Computed values

Within HISS+SOC, Al2In2P3Sb (Pmm2) is found to have an excess enthalpy over a mechanical mixture of Pmm2 In₄P₃Sb and Pmm2 Al₄P₃Sb of 16.99 meV/atom.